Simulation summary

spinel Si$_3$N$_4$, Pt$_{\mathrm{Si}}$ defect (6-fold site), 16.7% Pt doping
functional: DSH
computed largest eigenvalue gap in the neighborhood of the Fermi level: 4.369 eV
computed HOMO-LUMO gap: 4.369 eV
expt.: undoped Si3N4 (γ, spinel, Fd-3m): band gap 5.05 eV (direct)

Rb$_3$IrO$_4$ (I4/mmm, no. 139), Rh$_{\mathrm{Ir}}$ defect, sublattice concentration 1/4
functional: HSE
remark: doubtful
computed largest eigenvalue gap in the neighborhood of the Fermi level: 1.103 eV

Rb5AgSb2 (R-3m)
functional: HSE
computed largest eigenvalue gap in the neighborhood of the Fermi level: 1.246 eV
computed HOMO-LUMO gap: 1.246 eV

KAgSe (P4/nmm, no. 129)
functional: HSE
computed largest eigenvalue gap in the neighborhood of the Fermi level: 1.419 eV
computed HOMO-LUMO gap: 1.419 eV

SrHfO3 (Cmcm)
functional: DD-RSH-CAM
computed largest eigenvalue gap in the neighborhood of the Fermi level: 6.862 eV
computed HOMO-LUMO gap: 6.862 eV
expt.: SrHfO3 (cubic perovskite, Pm-3m): band gap 6.1 eV

Pb$_6$Se$_5$Te (C2/m, no. 12), V$_{\mathrm{Pb}}^{0}$ defect (site 1 of 2), supercell size: 36 atoms
functional: HSE
computed largest eigenvalue gap in the neighborhood of the Fermi level: 1.006 eV
computed HOMO-LUMO gap: 0.000 eV

VS2N3Cl2 (P-1)
functional: DD-r2SCANH
computed largest eigenvalue gap in the neighborhood of the Fermi level: 2.231 eV
computed HOMO-LUMO gap: 2.231 eV

Li2PdI6, sheet
functional: AM05
computed largest eigenvalue gap in the neighborhood of the Fermi level: 0.750 eV
computed HOMO-LUMO gap: 0.750 eV

rock-salt CaO (Fm-3m), Ag substituting for Ca, 1 in 27
functional: HSE
computed largest eigenvalue gap in the neighborhood of the Fermi level: 3.947 eV
computed HOMO-LUMO gap: 0.632 eV
M$_{tot}$ per cell: 1 μB
maximum site-projected spin moment: 0.351 μB
expt.: undoped CaO (Fm-3m): band gap 6.9 eV (direct, optical)

ScAgTe$_2$ (P2/m, no. 10), V$_{\mathrm{Sc}}^{0}$ defect (site 1 of 2), supercell size: 32 atoms
functional: GGA-PBEsol
computed largest eigenvalue gap in the neighborhood of the Fermi level: 0.204 eV
computed HOMO-LUMO gap: 0.000 eV

K2BC3N3 (Fdd2), O substituting for N (5-fold site), 1 in 12
functional: GGA-PBEsol
remark: doubtful: the result may have an error that comes from the set-up or the analysis
computed largest eigenvalue gap in the neighborhood of the Fermi level: 1.309 eV

Y$_3$NiAlS$_7$ (P6$_3$, no. 173), Cl$_{\mathrm{S}}$ defect (site 3 of 3), sublattice concentration 1/14
functional: HSE
remark: doubtful
computed largest eigenvalue gap in the neighborhood of the Fermi level: 1.405 eV

Li$_2$SO$_4$ (Cmcm, no. 63), V$_{\mathrm{O}}^{0}$ defect (3-fold site), supercell size: 42 atoms
functional: r²SCAN
computed largest eigenvalue gap in the neighborhood of the Fermi level: 6.485 eV
computed HOMO-LUMO gap: 6.485 eV

YSeO$_3$F (P2$_1$/c, no. 14), H$_{\mathrm{O}}$ defect (3-fold site), sublattice concentration 1/12
functional: HISS
computed largest eigenvalue gap in the neighborhood of the Fermi level: 2.366 eV
computed HOMO-LUMO gap: 2.366 eV
M$_{tot}$ per cell: 1 μB

Mg$_3$S$_2$Se (Cc, no. 9), V$_{\mathrm{Mg}}^{0}$ defect (site 3 of 3), supercell size: 48 atoms
functional: DD-RSH-CAM
computed largest eigenvalue gap in the neighborhood of the Fermi level: 2.460 eV
M$_{tot}$ per cell: 2 μB
maximum site-projected spin moment: 0.607 μB

Ca2GeS4 (Ama2)
functional: MS1
computed largest eigenvalue gap in the neighborhood of the Fermi level: 3.069 eV
computed HOMO-LUMO gap: 3.069 eV

HP2-SiS2 (P21/c)
functional: HSE
computed largest eigenvalue gap in the neighborhood of the Fermi level: 3.720 eV
computed HOMO-LUMO gap: 3.720 eV

SrBi$_2$TiO$_6$ (R3, no. 146)
functional: HSE
computed largest eigenvalue gap in the neighborhood of the Fermi level: 4.059 eV
computed HOMO-LUMO gap: 4.059 eV

KIO2F2 (Pca2_1, orthorhombic), iridium substituting for iodine, substituted fraction x = 1/4
functional: r2SCAN+D3(BJ)-ATM
computed largest eigenvalue gap in the neighborhood of the Fermi level: 0.739 eV
computed HOMO-LUMO gap: 0.262 eV

rocksalt ZnO, Na$_{\mathrm{Zn}}$ defect, sublattice concentration 1/27
functional: r2SCAN+rVV10
computed largest eigenvalue gap in the neighborhood of the Fermi level: 1.727 eV
computed HOMO-LUMO gap: 0.000 eV
expt.: undoped ZnO (hexagonal): band gap 3.3 eV (4 K, direct)

β-Ba$_2$TiO$_4$, H$_{\mathrm{O}}$ defect (site 1 of 4), sublattice concentration 1/16
functional: GW (G0W0 from r2SCAN)
computed largest eigenvalue gap in the neighborhood of the Fermi level: 3.510 eV
computed HOMO-LUMO gap: 2.136 eV

K2PtCl6-type Rb$_2$ZrCl$_6$
functional: RS-DDH
computed largest eigenvalue gap in the neighborhood of the Fermi level: 6.457 eV
computed HOMO-LUMO gap: 6.457 eV

Cd$_2$Zn$_2$S$_3$Te (P3m1, no. 156), Se$_{\mathrm{Te}}$ defect (next to 1 Cd and 3 Zn), sublattice concentration 1/6
functional: HISS
remark: doubtful
computed largest eigenvalue gap in the neighborhood of the Fermi level: 0.757 eV

BaCaCdSb$_2$ (Cmc2$_1$, no. 36)
functional: HSE
computed largest eigenvalue gap in the neighborhood of the Fermi level: 0.800 eV
computed HOMO-LUMO gap: 0.800 eV